We ran r2SCAN on La2CuZn2 (C2/m) and found that its Zn 3d orbital occupancy per atom is 9.9 and its occupied Zn 3d band centre relative to E_F is -7.33 eV.

When Rb2CeP2S7 (C2) is calculated with r2SCAN+rVV10, the S 3p orbital occupancy per atom is 4.7 and the DOS-weighted average of E − E_VBM over occupied S 3p states is -3.19 eV.

When Fr2LiF3 (C2/m) is calculated with r2SCAN, the F 2p orbital occupancy per atom is 5.8 and the DOS-weighted average of E − E_VBM over occupied F 2p states is -0.64 eV.

We ran r2SCAN on MnRhTiTe4 (P1) and found that its Te 5s orbital occupancy per atom is 1.8, its occupied Te 5s band centre relative to E_F is -11.89 eV, its Te 5p orbital occupancy per atom is 4.4 and its occupied Te 5p band centre relative to E_F is -3.57 eV.

When Ti2PdCu2 (P4/nmm) is calculated with r2SCAN, the Ti 3d orbital occupancy per atom is 2.9, the occupied Ti 3d band centre relative to E_F is -1.84 eV, the Pd 4d orbital occupancy per atom is 9.2, the occupied Pd 4d band centre relative to E_F is -3.89 eV, the Cu 3d orbital occupancy per atom is 9.7 and the occupied Cu 3d band centre relative to E_F is -3.42 eV.

We ran r2SCAN on La4C2N5 (C2/m) and found that its N 2p orbital occupancy per atom is 3.8 and its occupied N 2p band centre relative to E_F is -4.20 eV.

We ran r2SCAN on Bi2O2Te (I4/mmm) and found that its Te 5s orbital occupancy per atom is 1.9, its DOS-weighted average of E − E_VBM over occupied Te 5s states is -10.52 eV, its Te 5p orbital occupancy per atom is 4.7 and its DOS-weighted average of E − E_VBM over occupied Te 5p states is -1.85 eV.

We ran r2SCAN+U on Ni3(AsO4)2 (P-1) and found that its O 2p orbital occupancy per atom is 5.1 and its DOS-weighted average of E − E_VBM over occupied O 2p states is -3.11 eV.